First-principles data

L1₁-ordered CuPt was studied in r2SCAN, where its magnetic moment equals 0.00 μB per atom.
Ba2CoMnO6 (space group C2/m) was studied in r²SCAN+U, where its magnetic moment equals 0.00 μB per atom.